Calculated properties

At the r2SCAN+rVV10 level, cubic Ar(100)/orthorhombic Rh2O3(100) shows a W_sep of 0.39 J m-2, a minimum distance across the interface d_min of 2.63 Å and an interface dipole potential of -1.43 eV.
At the r2SCAN+rVV10 level, hexagonal Pd2Si(0001)/rhombohedral Sb2Te3(0001) (remark: this method failed a lab check: work of separation) shows a W_sep of 0.96 J m-2.
According to HSE06 + spin-orbit coupling, the Ge–In0.4375Al0.5625P0.875Sb0.125 heterointerface on GaAs(110) has a valence band offset (Ge relative to In0.4375Al0.5625P0.875Sb0.125) of 0.908 eV, a calculated band gap of Ge of 0.711 eV and a calculated band gap of In0.4375Al0.5625P0.875Sb0.125 of 1.613 eV.
According to r2SCAN meta-GGA, CrB on top of β-Ga2O3(-201) has an areal energy density of the interface of 1.84 J m-2.
At the r2SCAN meta-GGA level, LaNi3 on top of ZnO(0001) shows an areal energy density of the interface of -3.24 J m-2.
At the r2SCAN+rVV10 with HSE06 band edges level, the orthorhombic PtGe2(110)/monoclinic BaBiO3(111) interface (remark: this method failed a lab check: a barrier's change between two metals on one substrate) shows an n-type Schottky barrier height of -0.45 eV and a p-type Schottky barrier height of 1.04 eV.
According to r2SCAN meta-GGA, WRh3 on 4H-SiC(0001) has an areal energy density of the interface of 0.46 J m-2.
At the r2SCAN+rVV10 level, monoclinic HfS3(001)/rock-salt LiF(100) shows a W_sep of 0.25 J m-2, a minimum distance across the interface d_min of 3.17 Å and an interface dipole potential of -0.04 eV.
According to r2SCAN+rVV10 with HSE06 band edges, I-42d CuGaSe2(110) on Pa-3 MgTe2(110) has a valence band offset (CuGaSe2 relative to MgTe2) of -0.01 eV and a conduction band offset (CuGaSe2 relative to MgTe2) of -0.38 eV.
At the r2SCAN+rVV10 level, orthorhombic ScAlN2(110)/fcc Cu(110) (remark: this method missed its lab check) shows a normal component of the film's electronic dielectric tensor of 5.37.
According to r2SCAN+rVV10 with HSE06 band edges, the tetragonal Bi2O2Se(112)/tetragonal BaAl2Te4(100) heterojunction has a valence band offset (Bi2O2Se relative to BaAl2Te4) of 0.09 eV.
According to r2SCAN with HSE06 band edges, LaCo5 on GaN(0001) (remark: this method failed its lab check) has an n-type Schottky barrier height of 0.29 eV and a p-type Schottky barrier height of 2.86 eV.
According to r2SCAN with hybrid band edges, an amorphous Si0.6Dy0.4O1.54N0.17/GaN stack (remark: a learned potential made the glass; this method failed a lab check: barrier for electrons; 4f levels left out) has a conduction band discontinuity (Si0.6Dy0.4O1.54N0.17 minus GaN) of 2.961 eV.
According to r2SCAN+rVV10, Ag(111) on TiO2-ended BaTiO3(001) (cubic perovskite structure) has an interfacial distance of 2.53 Å.
According to r2SCAN meta-GGA, Al(001)/Si(001) contact with Pt substituted for Al at the interface (1.69×10¹⁴/cm²) (remark: an idealized interface; this method failed its lab check) has an n-SBH shift relative to the undoped interface of -0.02 eV.
At the r2SCAN meta-GGA level, the amorphous HfO2–Ir3Pt interface (remark: a learned potential made the glass; this method failed a lab check: effective work function on HfO₂) shows an EWF of 4.903 eV.